Relaxed structures from a DFT study of Pt on W's site at the 1/2⟨111⟩ edge dislocation in W (Im-3m)

They can include metastable forms and reference structures, such as a clean host or a free molecule. Learned potentials proposed many of the starting structures, and made any amorphous part.

The defect in the dipole's cell (PtW608), relaxed in PBEsol with the first 428 atoms held:
609
Lattice="39.8148 0 0 0.4843 31.2347 -2.5757 0 0 7.7272" pbc="T T T"
W 0.711 15.689 -1.291
W 3.355 15.82 -1.294
W 6.01 15.929 -1.294
W 14.012 15.882 -1.284
W 8.679 15.984 -1.291
W 11.351 15.967 -1.287
W 27.293 19.743 -1.307
W 29.903 19.706 -1.28
W 32.508 19.807 -1.268
W 24.691 19.888 -1.308
W 22.074 20.048 -1.298
W 35.114 19.969 -1.275
W 37.748 20.111 -1.284
W 0.592 20.234 -1.29
W 19.429 20.182 -1.291
W 3.272 20.339 -1.292
W 16.762 20.297 -1.286
W 5.967 20.417 -1.292
W 11.377 20.444 -1.288
W 14.076 20.389 -1.286
W 8.672 20.455 -1.29
W 28.317 24.322 -1.302
W 25.301 24.433 -1.316
W 34.634 24.493 -1.264
W 22.467 24.559 -1.307
W 37.432 24.606 -1.277
W 0.388 24.712 -1.285
W 19.688 24.675 -1.297
W 3.152 24.807 -1.289
W 16.925 24.777 -1.291
W 5.909 24.88 -1.291
W 8.663 24.918 -1.29
W 11.415 24.911 -1.289
W 14.168 24.861 -1.289
W 28.538 28.661 -1.29
W 31.413 28.692 -1.287
W 25.661 28.755 -1.287
W 34.294 28.822 -1.287
W 22.781 28.905 -1.29
W 19.92 29.047 -1.291
W 37.164 28.962 -1.287
W 40.011 29.091 -1.287
W 3.028 29.21 -1.289
W 17.08 29.177 -1.29
W 5.849 29.31 -1.29
W 14.257 29.289 -1.29
W 8.653 29.368 -1.291
W 11.45 29.361 -1.29
W 31.744 24.36 -1.244
W 5.374 9.097 -0.057
W 7.901 9.272 -0.063
W 26.541 22.045 -0.076
W 0.574 0.068 -0.001
W 17.627 0.074 -0.002
W 3.426 0.197 -0.001
W 14.772 0.211 -0.003
W 6.273 0.311 -0.003
W 11.928 0.324 0
W 9.102 0.365 -0.002
W 34.573 4.195 0
W 37.372 4.295 -0.003
W 0.37 4.408 -0.006
W 3.21 4.536 -0.01
W 6.105 4.687 -0.01
W 12.079 4.715 -0.001
W 9.093 4.819 0
W 37.193 8.722 -0.002
W 39.901 8.827 -0.008
W 2.76 8.949 -0.023
W 10.375 9.293 0.041
W 37.052 13.234 0.002
W 39.701 13.363 0
W 2.523 13.502 -0.004
W 5.157 13.643 -0.005
W 7.801 13.742 -0.004
W 13.098 13.666 0.002
W 10.452 13.753 0
W 31.679 17.526 0.002
W 34.318 17.644 0.003
W 36.952 17.787 0.001
W 18.472 17.949 0.001
W 39.592 17.923 -0.003
W 2.43 18.047 -0.005
W 5.097 18.148 -0.005
W 15.82 18.071 0.002
W 7.779 18.21 -0.003
W 10.468 18.217 0
W 13.151 18.166 0.002
W 29.042 21.943 -0.008
W 23.981 22.227 -0.038
W 34.084 22.199 0.041
W 36.724 22.337 0.015
W 21.334 22.366 -0.014
W 18.644 22.481 -0.005
W 39.41 22.452 0.003
W 2.308 22.552 -0.002
W 5.031 22.632 -0.004
W 15.933 22.578 -0.001
W 7.758 22.681 -0.003
W 10.486 22.687 -0.001
W 13.212 22.651 0
W 27.516 26.477 0.012
W 30.499 26.459 -0.01
W 24.566 26.638 -0.007
W 33.462 26.607 0.008
W 21.699 26.785 -0.009
W 36.336 26.751 0.008
W 18.875 26.91 -0.005
W 39.164 26.873 0.003
W 2.158 26.983 0
W 16.072 27.02 -0.002
W 4.952 27.076 -0.002
W 7.733 27.134 -0.003
W 10.508 27.145 -0.002
W 13.285 27.104 -0.001
W 33.269 30.965 0
W 36.119 31.087 -0.002
W 38.972 31.217 -0.001
W 12.895 9.13 0.063
W 31.534 22.019 0.076
W 7.845 6.914 1.249
W 33.685 1.962 1.288
W 36.509 2.071 1.286
W 39.346 2.193 1.285
W 2.385 2.325 1.284
W 13.895 2.44 1.286
W 5.261 2.468 1.286
W 8.141 2.579 1.282
W 11.014 2.568 1.288
W 36.365 6.465 1.286
W 39.13 6.564 1.281
W 2.091 6.674 1.271
W 4.908 6.789 1.259
W 11.331 6.902 1.325
W 36.219 10.936 1.29
W 38.894 11.047 1.287
W 1.731 11.175 1.279
W 4.355 11.326 1.27
W 6.958 11.479 1.267
W 9.565 11.543 1.288
W 12.173 11.461 1.306
W 33.473 15.345 1.292
W 36.124 15.464 1.291
W 38.766 15.598 1.287
W 1.592 15.734 1.284
W 14.896 15.844 1.292
W 4.239 15.86 1.281
W 12.24 15.945 1.29
W 6.899 15.955 1.283
W 9.57 15.986 1.287
W 28.16 19.714 1.275
W 30.771 19.728 1.302
W 25.556 19.831 1.266
W 33.374 19.86 1.307
W 22.949 19.998 1.275
W 35.988 20.02 1.298
W 20.313 20.139 1.283
W 38.631 20.154 1.289
W 1.483 20.271 1.284
W 17.653 20.261 1.288
W 4.169 20.369 1.283
W 6.868 20.435 1.285
W 12.278 20.431 1.289
W 14.973 20.361 1.29
W 9.574 20.457 1.287
W 29.625 24.324 1.299
W 26.275 24.381 1.25
W 32.724 24.407 1.321
W 23.402 24.52 1.266
W 35.573 24.531 1.308
W 20.612 24.637 1.277
W 38.357 24.643 1.295
W 1.309 24.746 1.289
W 17.845 24.745 1.283
W 4.072 24.835 1.286
W 15.086 24.836 1.286
W 6.828 24.898 1.285
W 9.58 24.921 1.286
W 12.332 24.899 1.287
W 26.622 28.713 1.289
W 29.496 28.659 1.29
W 32.372 28.73 1.287
W 23.739 28.855 1.287
W 35.253 28.87 1.289
W 20.871 29.001 1.285
W 38.115 29.006 1.289
W 1.141 29.131 1.288
W 18.025 29.135 1.285
W 3.97 29.246 1.286
W 6.786 29.336 1.285
W 12.383 29.343 1.285
W 15.196 29.255 1.286
W 9.586 29.374 1.285
W 3.644 8.994 2.544
W 6.228 9.16 2.504
W 8.746 9.3 2.54
W 27.375 21.99 2.507
W 24.843 22.174 2.525
W 1.525 0.112 2.575
W 4.377 0.238 2.574
W 15.724 0.166 2.573
W 7.218 0.338 2.571
W 12.874 0.291 2.574
W 10.042 0.362 2.574
W 35.505 4.226 2.575
W 38.308 4.331 2.572
W 1.313 4.449 2.568
W 4.167 4.583 2.566
W 7.089 4.737 2.574
W 13.058 4.661 2.581
W 10.076 4.81 2.566
W 38.098 8.755 2.572
W 0.982 8.865 2.564
W 11.222 9.255 2.642
W 35.28 13.158 2.579
W 37.936 13.276 2.577
W 0.766 13.408 2.574
W 3.401 13.55 2.571
W 13.976 13.623 2.578
W 6.037 13.683 2.571
W 11.336 13.732 2.577
W 8.685 13.758 2.573
W 32.56 17.559 2.578
W 35.196 17.692 2.578
W 37.831 17.834 2.575
W 0.66 17.966 2.572
W 16.705 18.033 2.577
W 3.317 18.084 2.57
W 14.043 18.138 2.578
W 5.99 18.174 2.571
W 8.675 18.219 2.573
W 11.364 18.205 2.576
W 29.852 21.943 2.608
W 32.369 22.081 2.645
W 34.953 22.248 2.605
W 22.222 22.323 2.556
W 19.544 22.444 2.569
W 37.614 22.377 2.585
W 0.498 22.487 2.577
W 16.838 22.548 2.574
W 3.215 22.581 2.572
W 14.12 22.63 2.576
W 5.939 22.653 2.572
W 8.667 22.688 2.573
W 11.395 22.68 2.575
W 28.518 26.434 2.583
W 31.505 26.505 2.575
W 25.536 26.583 2.568
W 22.649 26.739 2.566
W 34.427 26.659 2.583
W 37.282 26.793 2.581
W 19.814 26.871 2.57
W 40.102 26.911 2.577
W 3.09 27.016 2.574
W 17.005 26.986 2.572
W 5.88 27.1 2.573
W 8.658 27.144 2.573
W 11.433 27.137 2.574
W 14.212 27.08 2.574
W 31.377 30.904 2.578
W 34.218 31.004 2.575
W 37.07 31.13 2.574
W 3.022 6.712 3.841
W 5.87 6.835 3.829
W 5.223 11.382 3.842
W 7.826 11.514 3.846
W 26.424 19.783 3.842
W 23.821 19.945 3.847
W 27.263 24.342 3.824
W 24.346 24.479 3.839
W 21.538 24.598 3.849
W 34.625 1.996 3.863
W 37.454 2.111 3.861
W 0.48 2.236 3.86
W 3.342 2.372 3.86
W 14.856 2.39 3.862
W 6.223 2.512 3.862
W 11.973 2.532 3.86
W 9.099 2.584 3.859
W 37.286 6.497 3.86
W 0.238 6.599 3.854
W 8.96 6.919 3.85
W 12.319 6.864 3.899
W 37.113 10.971 3.865
W 39.78 11.088 3.86
W 2.609 11.222 3.852
W 13.041 11.413 3.883
W 10.437 11.53 3.874
W 34.358 15.382 3.868
W 37.005 15.508 3.865
W 39.646 15.643 3.862
W 2.473 15.778 3.858
W 15.778 15.802 3.867
W 5.124 15.897 3.857
W 13.127 15.916 3.867
W 7.788 15.974 3.86
W 10.46 15.981 3.864
W 29.031 19.7 3.86
W 31.639 19.763 3.882
W 34.242 19.916 3.879
W 21.195 20.095 3.856
W 36.866 20.067 3.87
W 18.542 20.222 3.863
W 39.518 20.195 3.863
W 2.377 20.306 3.859
W 15.868 20.331 3.865
W 5.068 20.395 3.859
W 7.77 20.447 3.861
W 13.178 20.412 3.865
W 10.476 20.453 3.863
W 30.748 24.329 3.899
W 33.686 24.453 3.89
W 36.505 24.568 3.879
W 18.767 24.71 3.857
W 39.28 24.678 3.868
W 2.231 24.778 3.863
W 16.005 24.808 3.861
W 4.99 24.859 3.861
W 7.746 24.911 3.861
W 10.498 24.919 3.862
W 13.25 24.882 3.862
W 27.58 28.676 3.862
W 30.454 28.664 3.868
W 24.7 28.804 3.863
W 33.333 28.774 3.864
W 36.209 28.917 3.865
W 21.824 28.954 3.861
W 39.063 29.049 3.864
W 18.971 29.092 3.86
W 2.086 29.171 3.863
W 16.137 29.217 3.861
W 4.91 29.28 3.861
W 13.319 29.319 3.861
W 7.72 29.356 3.861
W 10.518 29.371 3.861
W 16.676 0.12 5.149
W 5.325 0.277 5.149
W 13.822 0.253 5.149
W 8.161 0.356 5.148
W 36.438 4.259 5.149
W 39.246 4.369 5.146
W 2.259 4.491 5.142
W 5.133 4.634 5.141
W 11.078 4.768 5.137
W 39.001 8.79 5.146
W 1.873 8.905 5.135
W 4.513 9.043 5.108
W 7.064 9.223 5.073
W 1.645 13.455 5.149
W 4.278 13.598 5.146
W 6.918 13.717 5.147
W 38.711 17.879 5.149
W 1.544 18.008 5.147
W 4.206 18.118 5.146
W 6.884 18.195 5.147
W 28.222 21.951 5.107
W 25.703 22.115 5.086
W 23.107 22.277 5.124
W 20.442 22.406 5.141
W 17.742 22.515 5.148
W 4.122 22.608 5.147
W 6.848 22.669 5.148
W 29.501 26.424 5.149
W 23.604 26.691 5.143
W 20.755 26.829 5.144
W 17.939 26.949 5.147
W 6.806 27.119 5.148
W 9.583 27.148 5.149
W 15.141 27.052 5.149
W 39.438 0.025 5.15
W 2.475 0.155 5.151
W 10.984 0.347 5.151
W 14.028 4.606 5.156
W 8.095 4.783 5.159
W 36.287 8.69 5.151
W 12.057 9.2 5.225
W 9.556 9.3 5.156
W 36.167 13.195 5.154
W 38.819 13.319 5.152
W 12.218 13.703 5.154
W 9.568 13.762 5.15
W 33.439 17.599 5.154
W 36.074 17.739 5.153
W 17.589 17.992 5.153
W 14.932 18.106 5.154
W 9.572 18.221 5.15
W 12.259 18.189 5.153
W 30.696 21.97 5.212
W 33.223 22.145 5.207
W 35.836 22.293 5.172
W 38.511 22.415 5.157
W 1.403 22.52 5.151
W 15.027 22.606 5.151
W 9.577 22.69 5.15
W 12.304 22.668 5.151
W 26.515 26.529 5.15
W 32.489 26.555 5.159
W 35.384 26.706 5.16
W 38.225 26.834 5.155
W 1.223 26.947 5.152
W 4.022 27.047 5.15
W 12.358 27.123 5.15
W 32.322 30.931 5.152
W 35.168 31.045 5.15
W 38.021 31.173 5.15
W 35.567 2.032 6.438
W 38.399 2.151 6.436
W 1.431 2.28 6.436
W 4.301 2.42 6.437
W 12.933 2.49 6.436
W 7.182 2.55 6.436
W 10.057 2.582 6.439
W 35.444 6.435 6.438
W 38.208 6.53 6.435
W 1.163 6.636 6.426
W 3.961 6.749 6.413
W 6.849 6.882 6.393
W 35.324 10.903 6.442
W 38.005 11.008 6.439
W 0.849 11.131 6.433
W 3.483 11.273 6.424
W 6.089 11.435 6.417
W 8.694 11.537 6.429
W 35.241 15.422 6.443
W 37.886 15.553 6.44
W 13.293 6.811 6.466
W 10.273 6.922 6.451
W 11.304 11.501 6.455
W 19.298 15.622 -1.288
W 16.659 15.758 -1.285
W 26.243 4.11 -0.006
W 29.013 4.096 0.002
W 31.79 4.123 0.002
W 23.453 4.191 -0.001
W 20.665 4.303 0.007
W 17.841 4.415 0.003
W 14.991 4.553 0.005
W 23.555 8.64 -0.037
W 29.018 8.552 0.002
W 31.749 8.574 0.004
W 34.473 8.634 0.002
W 20.861 8.727 -0.014
W 18.157 8.838 0.006
W 15.489 8.967 0.025
W 29.023 13.021 0.001
W 31.712 13.047 0.003
W 23.663 13.137 -0.006
W 26.341 13.064 -0.01
W 34.39 13.124 0.003
W 21.012 13.244 0.002
W 18.365 13.384 -0.003
W 15.732 13.528 0.002
W 26.38 17.541 -0.005
W 29.028 17.48 -0.001
W 23.743 17.666 -0.005
W 21.111 17.813 -0.002
W 27.611 30.897 -0.001
W 30.435 30.886 0.002
W 24.773 30.989 0.001
W 21.92 31.124 0
W 26.272 8.575 0.051
W 25.276 1.925 1.289
W 28.079 1.871 1.289
W 30.875 1.887 1.288
W 22.458 2.026 1.289
W 19.624 2.154 1.288
W 16.771 2.291 1.288
W 25.358 6.327 1.269
W 28.1 6.323 1.292
W 30.849 6.332 1.29
W 33.607 6.383 1.29
W 19.83 6.533 1.291
W 22.618 6.463 1.304
W 17.058 6.645 1.298
W 14.25 6.765 1.309
W 28.119 10.789 1.29
W 30.824 10.795 1.29
W 33.529 10.848 1.292
W 22.745 10.886 1.296
W 25.429 10.864 1.265
W 20.055 11.023 1.285
W 17.401 11.15 1.291
W 14.776 11.3 1.301
W 25.469 15.327 1.282
W 28.136 15.262 1.285
W 30.807 15.268 1.289
W 22.818 15.443 1.283
W 20.178 15.575 1.285
W 17.539 15.713 1.29
W 18.579 0.028 2.574
W 27.164 4.105 2.578
W 29.937 4.099 2.578
W 32.715 4.143 2.577
W 24.385 4.161 2.576
W 21.591 4.258 2.575
W 18.783 4.374 2.578
W 15.947 4.505 2.582
Pt 24.485 8.614 2.581
W 27.244 8.558 2.583
W 29.941 8.555 2.583
W 32.656 8.59 2.579
W 21.72 8.695 2.567
W 35.38 8.661 2.578
W 19.042 8.8 2.575
W 16.375 8.921 2.592
W 13.754 9.07 2.623
W 27.231 13.037 2.575
W 29.919 13.022 2.577
W 24.552 13.107 2.571
W 32.605 13.068 2.578
W 21.89 13.213 2.57
W 19.244 13.339 2.573
W 16.608 13.478 2.576
W 27.26 17.51 2.572
W 29.912 17.484 2.576
W 24.62 17.621 2.571
W 21.989 17.764 2.573
W 19.353 17.905 2.576
W 28.553 30.881 2.576
W 25.72 30.953 2.576
W 22.87 31.077 2.577
W 20.016 31.217 2.575
W 26.294 10.781 3.846
W 26.213 1.899 3.864
W 29.01 1.87 3.866
W 31.81 1.907 3.864
W 23.4 1.99 3.864
W 20.57 2.109 3.864
W 17.725 2.244 3.865
W 29.017 6.32 3.867
W 31.77 6.344 3.867
W 23.499 6.373 3.886
W 26.242 6.371 3.851
W 34.523 6.407 3.865
W 20.751 6.499 3.863
W 17.987 6.608 3.871
W 15.191 6.724 3.883
W 29.021 10.787 3.865
W 31.728 10.809 3.868
W 23.61 10.914 3.875
W 34.425 10.874 3.867
W 20.943 10.985 3.858
W 18.285 11.104 3.865
W 15.647 11.246 3.874
W 26.356 15.298 3.859
W 29.026 15.255 3.863
W 31.697 15.287 3.866
W 23.701 15.4 3.858
W 21.057 15.532 3.861
W 18.419 15.667 3.864
W 28.081 4.106 5.147
W 22.685 8.665 5.1
W 28.12 13.017 5.144
W 25.444 13.076 5.147
W 20.124 13.294 5.148
W 28.144 17.49 5.149
W 25.499 17.577 5.147
W 22.865 17.717 5.148
W 26.668 30.919 5.149
W 25.314 4.139 5.153
W 30.862 4.108 5.154
W 22.519 4.215 5.159
W 33.644 4.166 5.153
W 19.722 4.335 5.153
W 16.896 4.459 5.157
W 25.399 8.59 5.192
W 28.104 8.554 5.167
W 30.836 8.562 5.155
W 33.566 8.611 5.155
W 19.955 8.763 5.153
W 17.262 8.878 5.161
W 14.617 9.017 5.187
W 30.816 13.032 5.155
W 33.499 13.094 5.155
W 22.772 13.185 5.153
W 17.485 13.431 5.151
W 14.854 13.576 5.154
W 30.796 17.499 5.153
W 20.232 17.858 5.151
W 29.493 30.878 5.153
W 23.823 31.034 5.153
W 20.968 31.17 5.152
W 27.147 1.882 6.44
W 29.942 1.875 6.439
W 32.746 1.932 6.44
W 24.339 1.954 6.44
W 21.513 2.066 6.44
W 18.676 2.198 6.442
W 15.814 2.339 6.438
W 27.183 6.331 6.441
W 29.932 6.325 6.443
W 24.429 6.381 6.442
W 32.685 6.363 6.442
W 21.671 6.468 6.442
W 18.909 6.569 6.444
W 27.218 10.798 6.438
W 29.922 10.787 6.442
W 32.627 10.825 6.443
W 21.834 10.948 6.435
W 24.519 10.855 6.434
W 19.169 11.061 6.438
W 16.524 11.195 6.446
W 27.246 15.276 6.435
W 29.916 15.257 6.439
W 32.585 15.313 6.443
W 24.584 15.365 6.434
W 21.937 15.485 6.435
W 16.13 6.686 6.455
W 13.907 11.357 6.457
